Computed values

## UPTe in I4/mmm, neutral P on the Te site (P(Te)), 30-atom host supercell
PBEsol+SOC results
remark: doubtful
density of states N(E) averaged over approximately EF ± 0.4 eV: 1.634 states/eV per atom
total magnetization of the cell: 9.4 μB
maximum site-projected spin moment: 0.987 μB
magnitude of the largest atomic orbital magnetic moment: 1.486 μB